DFT results

MgZnO2 in R-3m was studied in DFT (PBEsol) (remark: without LO-TO splitting), where its highest phonon wavenumber at q = 0 (without LO–TO splitting) equals 535 cm^-1. Within r2SCAN meta-GGA, B2NP in R3m (remark: without LO-TO splitting) is found to have a highest phonon wavenumber at q = 0 (without LO–TO splitting) of 988 cm^-1. Within SevenNet-0 (machine-learned potential), Na2Sn2O3 in R-3m (remark: without LO-TO splitting) is found to have a highest phonon wavenumber at q = 0 (without LO–TO splitting) of 653 cm^-1. VFeNiGe in F-43m was studied in SevenNet-l3i5 (machine-learned potential) (remark: without LO-TO splitting), where its highest phonon wavenumber at q = 0 (without LO–TO splitting) equals 220 cm^-1. Te3MoO12 in Im-3m was studied in MACE-MPA-0 (machine-learned potential) (remark: without LO-TO splitting), where its highest phonon wavenumber at q = 0 (without LO–TO splitting) equals 881 cm^-1. Within PET-OMat-S (machine-learned potential), FeCo2Pt4 in R-3m (remark: without LO-TO splitting) is found to have a highest phonon wavenumber at q = 0 (without LO–TO splitting) of 245 cm^-1. Within DFT (PBE), TiSi in Cmmm (+1.6% biaxial strain parallel to (010)) (remark: without LO-TO splitting) is found to have a highest phonon wavenumber at q = 0 (without LO–TO splitting) of 338 cm^-1. Within Stillinger-Weber (force field), Hg3S2Se in P3m1 (remark: without LO-TO splitting) is found to have a highest phonon wavenumber at q = 0 (without LO–TO splitting) of 343 cm^-1. PbGe2Si5 in R3m was studied in SevenNet-0 (machine-learned potential) (remark: without LO-TO splitting), where its highest phonon wavenumber at q = 0 (without LO–TO splitting) equals 430 cm^-1. Within PET-MAD-S 1.6 (machine-learned potential), ordered In0.25Sc0.75N in P-6m2 (remark: without LO-TO splitting) is found to have a highest phonon wavenumber at q = 0 (without LO–TO splitting) of 592 cm^-1. Cd2BiCl in R-3m was studied in PET-OMat-S (machine-learned potential) (remark: without LO-TO splitting), where its highest phonon wavenumber at q = 0 (without LO–TO splitting) equals 92 cm^-1. ZrHf2SSe5 in P3m1 (-0.5% strain applied along the [0001] axis) was studied in r²SCAN+rVV10 (remark: without LO-TO splitting), where its highest phonon wavenumber at q = 0 (without LO–TO splitting) equals 303 cm^-1. Within MACE-MPA-0 (machine-learned potential), Nb2MoSi6 in C222 (remark: without LO-TO splitting) is found to have a highest phonon wavenumber at q = 0 (without LO–TO splitting) of 396 cm^-1. Within DFT (PBEsol), Cs2LiLaBr6 in Fm-3m (keeping the Cs2LiLaCl6 lattice) (remark: without LO-TO splitting) is found to have a highest phonon wavenumber at q = 0 (without LO–TO splitting) of 343 cm^-1. Within MACE-MPA-0 (machine-learned potential), NaSrSn2O6 in Cmmm (remark: without LO-TO splitting) is found to have a highest phonon wavenumber at q = 0 (without LO–TO splitting) of 615 cm^-1. TaSi5Ge6 in C2 was studied in GFN1-xTB (tight binding) (remark: without LO-TO splitting), where its highest phonon wavenumber at q = 0 (without LO–TO splitting) equals 330 cm^-1.